Calculated properties

According to RPBE//rev-vdW-DF2, the reaction RhCl3* → RhCl2* + Cl* on Rh(111) precovered with 23.8 B per nm² (1.01 nm² cell) (remark: the layer has a lower arrangement that the search missed; the saddle has no imaginary mode on a rigid slab; the surface itself rearranges; counts from the reactant's rearranged layer; the saddle is mainly another motion than the bond's breaking) has a TS energy vs. gas-phase reactant of -4.24 eV.
At the r2SCAN+rVV10//rev-vdW-DF2 level, the reaction MoCp2Cl2* → Mo(cyclo[CCHCHCHCH])CpCl2* + H* on Mo(110) precovered with 5.7 CH3 per nm² (A = 1.75 nm²) (remark: the same calculation in rev-vdW-DF2 missed its lab check on clean surfaces' barriers; any barrier to entering the layer is left out) shows a TS energy vs. gas-phase reactant of -1.15 eV.
At the rev-vdW-DF2 level, the reaction Ru(CH2CHCHCH2)(CO)3* → Ru(CH2CHCHCH)(CO)3* + H* on Ru(0001) precovered with 1.9 CH2CHCHCH2 per nm² (1.59 nm² cell) (remark: this method missed its lab check on clean surfaces' barriers) shows a TS energy vs. gas-phase reactant of -3.71 eV and a change in apparent activation energy relative to the clean surface, both measured from the gas phase of 0.22 eV.
At the optB88-vdW//rev-vdW-DF2 level, the surface reaction Si₃H₈_ad → SiH₃SiHSiH₃_ad + H_ad on Si-terminated WSi₂(112) (tetragonal phase) in the presence of 6.4 coadsorbed Br per nm² (A = 1.24 nm²) (remark: the same calculation in rev-vdW-DF2 missed its lab check on clean surfaces' barriers; the layer has a lower arrangement that the search missed; the surface itself rearranges; the layer rearranges into a higher form than its reference, and a lower one may exist) shows a TS energy vs. gas-phase reactant of 0.55 eV and a change in apparent activation energy relative to the clean surface, both measured from the gas phase of 0.79 eV.